{"compound": "SrCaP4", "space_group": "C2", "system": "at 2 GPa", "method": "HSE12", "remark": "doubtful: the k-mesh, or the interpolation on it, may be too coarse", "N(E) within ~0.2 eV of EF [states/eV per atom]": 0.143}
{"compound": "ZnSbAs", "space_group": "P3m1, No. 156", "system": "-1.5% (0001) biaxial strain", "method": "optPBE-vdW", "N(E) within ~0.2 eV of EF [states/eV per atom]": 0.382, "mean Fermi speed [10⁵ m/s]": 8.973, "ΔE vs. the undeformed cell [meV/atom]": 2.832, "average of the two in-plane principal stresses (tension taken as positive) [GPa]": -1.345}
{"compound": "ZnCoRhTa", "space_group": "I-4m2, No. 119", "method": "DFT-PBEsol", "N(E) within ~0.2 eV of EF [states/eV per atom]": 0.368, "mean Fermi speed [10⁵ m/s]": 5.192}
{"compound": "Mg4Rh2PtAu", "space_group": "R-3m", "method": "DFT (LDA)", "N(E) within ~0.2 eV of EF [states/eV per atom]": 0.190}
{"compound": "Ti2Ni6B", "space_group": "Fm-3m", "method": "BEEF-vdW", "N(E) within ~0.2 eV of EF [states/eV per atom]": 1.481}
{"compound": "PuSb", "space_group": "Fm-3m", "system": "+2.25% biaxial strain in the (001) plane", "method": "DFT-HSE06", "N(E) within ~0.2 eV of EF [states/eV per atom]": 0.162, "spin polarization ratio near the Fermi energy [%]": 60.33, "max. atomic spin moment ms [μB]": 4.833, "measured": "unstrained PuSb (Fm-3m): ordered moment = 0.63 μB (for Pu)"}
{"compound": "InCoMn2", "space_group": "F-43m, No. 216", "system": "+3.6% (001) biaxial strain", "method": "GAM", "N(E) within ~0.2 eV of EF [states/eV per atom]": 1.135, "mean Fermi speed [10⁵ m/s]": 2.602, "spin polarization ratio near the Fermi energy [%]": -48.79, "max. atomic spin moment ms [μB]": 4.080}
{"compound": "Al2B2P3Sb", "space_group": "P3m1, No. 156", "system": "using the Al2B2P3As cell parameters", "method": "DFT (LDA)", "N(E) within ~0.2 eV of EF [states/eV per atom]": 0.281}